[r2SCAN meta-GGA] Ba4Ag3Al [Pmm2, #25]: permittivity at 633 nm (ε1) = -5.8, permittivity at 633 nm (ε2) = 8.4